DFT results

β-silicon carbide, point defect C_i, 3C polytype, charge +2, D2d symmetry, local vibrational mode: the 2nd highest of 2, an asymmetric Si-C-Si stretch, degenerate, in a phonon gap by r2SCAN meta-GGA (remark: its lab check passed, but had no case like this) => harmonic vibrational frequency shift on substituting ¹³C for the defect's ¹²C -10.5 cm⁻¹
HfO2 (Pca21), Sc on Hf's site next to Si on Hf's site, charge -1, C1 symmetry, local vibrational mode: the 2nd highest of 2, mainly a stretch of O-Si by r2SCAN meta-GGA (remark: its lab check passed, but had no case like this; the structure may be metastable in r2SCAN; may lie within the host's longitudinal optical band) => isotopic shift Δν in the harmonic approximation (³⁰Si relative to ²⁸Si at the Si atom of the defect) -3.6 cm⁻¹, change in harmonic vibrational frequency on ¹⁸O labelling of one ¹⁶O lying 1.67 Å from the Si of the defect -26.7 cm⁻¹